DFT-r2SCAN gives a Ga atom (bonded to 5 O; to 4 O without the defect; 2.63 Å from the defect) at interstitial H (charge -1; as a hydroxyl; nearest metals Ga at 2.6 Å, Ga at 2.6 Å, Zn at 3.1 Å, Zn at 3.1 Å and Zn at 3.2 Å) in a-InGaZnO4 model prepared by cooling at 3 K/ps (remark: not checked against measurements; a learned potential made the glass; metals trap two of the electrons, and in HSE06 such forms are almost never as stable as charge +1; includes a lasting rearrangement of the glass; without the cell's charged background, about 0.2 eV higher per unit of positive charge; with the core hole its sign may differ) an initial-state contribution to the Ga 1s binding energy shift from the average over Ga atoms in the defect-free film of -0.12 eV and a change in the atom's initial-state Ga 1s binding energy on introducing the defect of 0.03 eV.